{"formula": "(100)-oriented tetragonal BaAgSb surface", "sg": "I4₁md", "case": "4.7 Å film", "xc": "GGA-PBEsol", "surface energy [J/m2]": 0.65}
{"formula": "(001)-oriented monoclinic TiTaO₄ surface", "sg": "P2/c", "case": "7.5 Å film", "xc": "MACE-MPA-0 (machine-learned potential)", "surface energy [J/m2]": 0.85}
{"formula": "Ir3PtAl4", "sg": "P4/mmm", "case": "(110) surface, 4.1 Å film", "xc": "r²SCAN", "surface energy [J/m2]": 2.28}
{"formula": "MgHg4SeTe4", "sg": "Imm2", "case": "(010) surface, 6.8 Å film", "xc": "GGA-PBEsol", "surface energy [J/m2]": 0.25}
{"formula": "(0001)-oriented rhombohedral Fe₄CoAl₂ surface", "sg": "R3̄m", "case": "17.3 Å film", "xc": "LDA", "remark": "doubtful: it includes the strain energy of another functional's geometry", "surface energy [J/m2]": 3.36}
{"formula": "(112̄0)-oriented trigonal Ga₃BN₂P₂ surface", "sg": "P3m1", "case": "5.0 Å film", "xc": "PET-OMat-S (machine-learned potential)", "surface energy [J/m2]": 0.62}
{"formula": "(100)-oriented tetragonal Ba₂YO₃F surface", "sg": "P4/nmm", "case": "4.3 Å film", "xc": "SevenNet-0 (machine-learned potential)", "surface energy [J/m2]": 0.52}
{"formula": "KBiTe2", "sg": "R-3m", "case": "(10-10) surface, 7.8 Å film", "xc": "HISS", "remark": "doubtful: it includes the strain energy of another functional's geometry", "surface energy [J/m2]": 0.34}
{"formula": "Y4SnTe4", "sg": "C2/m", "case": "(010) surface, 4.3 Å film", "xc": "HSE", "remark": "doubtful: it includes the strain energy of another functional's geometry", "surface energy [J/m2]": 0.64}
{"formula": "(110)-oriented orthorhombic CsRbAuP surface", "sg": "Ama2", "case": "12.2 Å film", "xc": "GGA-PBEsol", "surface energy [J/m2]": 0.47}
{"formula": "MgZrPdZn", "sg": "F-43m", "case": "(110) surface, 13.7 Å film", "xc": "PET-OMat-S (machine-learned potential)", "surface energy [J/m2]": 1.30}
{"formula": "(100)-oriented tetragonal TiNbSb surface", "sg": "P4/nmm", "case": "8.8 Å film", "xc": "HSE", "remark": "doubtful: it includes the strain energy of another functional's geometry", "surface energy [J/m2]": 1.90}
{"formula": "(112̄0)-oriented trigonal TaNb₂VC₂ surface", "sg": "P3m1", "case": "4.6 Å film", "xc": "HISS+SOC", "remark": "doubtful: it includes the strain energy of another functional's geometry", "surface energy [J/m2]": 3.55}
{"formula": "NbMoN", "sg": "P4/nmm", "case": "(100) surface, 9.2 Å film", "xc": "HSE", "remark": "doubtful: it includes the strain energy of another functional's geometry", "surface energy [J/m2]": 3.33}
{"formula": "IrCoGe4", "sg": "P4/mmm", "case": "(101) surface, 6.6 Å film", "xc": "r²SCAN+rVV10", "surface energy [J/m2]": 1.05}
{"formula": "LaYO2Te", "sg": "I4mm", "case": "(100) surface, 6.0 Å film", "xc": "MACE-MPA-0 (machine-learned potential)", "surface energy [J/m2]": 1.05}
{"formula": "(010)-oriented orthorhombic Y₆PdCu₅ surface", "sg": "Cmmm", "case": "14.6 Å film", "xc": "r²SCAN", "surface energy [J/m2]": 1.17}
{"formula": "(001)-oriented monoclinic Y₂FeC₂ surface", "sg": "C2/m", "case": "11.3 Å film", "xc": "GGA-PBEsol", "surface energy [J/m2]": 2.04}
{"formula": "Be2HgZnTe4", "sg": "P3m1", "case": "(11-20) surface, 4.2 Å film", "xc": "HSE", "surface energy [J/m2]": 0.12}
{"formula": "(010)-oriented orthorhombic CoCuInBi surface", "sg": "Pmc2₁", "case": "5.5 Å film", "xc": "HISS", "remark": "doubtful: it includes the strain energy of another functional's geometry", "surface energy [J/m2]": -0.55}
{"formula": "(101̄0)-oriented hexagonal ScAg₃Zn₂ surface", "sg": "P6₃/mmc", "case": "3.9 Å film", "xc": "GGA-PBEsol", "surface energy [J/m2]": 1.25}
{"formula": "BeAg2SnSe4", "sg": "I-4", "case": "(100) surface, 5.9 Å film", "xc": "N12-SX", "remark": "doubtful: it includes the strain energy of another functional's geometry", "surface energy [J/m2]": 0.50}
{"formula": "(112̄0)-oriented rhombohedral YScO₂ surface", "sg": "R3̄m", "case": "10.6 Å film", "xc": "HSE", "remark": "doubtful: it includes the strain energy of another functional's geometry", "surface energy [J/m2]": 1.10}
{"formula": "(100)-oriented tetragonal Ti₄TaN₄ surface", "sg": "I4/m", "case": "6.6 Å film", "xc": "HSE", "remark": "doubtful: it includes the strain energy of another functional's geometry", "surface energy [J/m2]": 2.43}